Within DFT (LDA), a substitutional indium impurity at the mercury site (In_Hg) in monoclinic HgCd3S3Se (Cm) (1 in 4) (remark: doubtful: it includes the strain energy of another functional's geometry) is found to have a substitutional energy of -0.15 eV. Within SevenNet-0 (machine-learned potential), a substitutional phosphorus impurity at the selenium site (P_Se) (site 3 of 3) in monoclinic La6GeSe5 (C2/m) (1 in 15) is found to have a substitutional energy of 0.54 eV. In substituting for Cu in L12 PdCu3 (Pm-3m) (1 in 24) was studied in DFT-PBEsol (remark: doubtful), where its substitutional energy equals -0.65 eV. Within DFT (LDA), a substitutional phosphorus impurity at the selenium site (P_Se) in orthorhombic Pb4SSe2Te (Cmmm) (1 in 8) (remark: doubtful: it includes the strain energy of another functional's geometry) is found to have a substitutional energy of 1.61 eV. A substitutional arsenic impurity at the zinc site (As_Zn) in zinc-blende ZnO (1 in 16) was studied in SCAN+rVV10 (remark: doubtful: it includes the strain energy of another functional's geometry), where its substitutional energy equals 3.57 eV. Within SevenNet-0 (machine-learned potential), a substitutional aluminum impurity at the silicon site (Al_Si) in monoclinic Zn2AuLaSi (C2) (1 in 5) is found to have a substitutional energy of 0.11 eV. A substitutional silver impurity at the iridium site (Ag_Ir) in tetragonal InIr2Sc (P4/mmm) (1 in 16) was studied in SOGGA11 (remark: doubtful: it includes the strain energy of another functional's geometry), where its substitutional energy equals 0.94 eV. Within PET-MAD-S 1.6 (machine-learned potential), a substitutional silicon impurity at the gallium site (Si_Ga) in tetragonal GaZn2Ir4Mg (P4/mmm) (1 in 4) is found to have a substitutional energy of -1.10 eV.